{"formula": "HfO2 (hafnium dioxide)", "sg": "Pca2_1", "case": "F(O), O site with Hf coordination number 3 and average bond distance 2.10 Å, supercell moment 0 μB for charge +1, 1 μB for charge 0", "xc": "r2SCAN + one-dimensional multiphonon theory with HSE06 coupling", "remark": "one charge is never the lowest (negative U); from an extrapolated curve; near or past the s-wave limit, so it only shows fast capture; such values missed their lab check badly, and real capture can be far faster", "direct non-radiative multiphonon capture cross-section for electrons at 300 K, defect initially in charge state +1 [cm²]": 2.7e-15}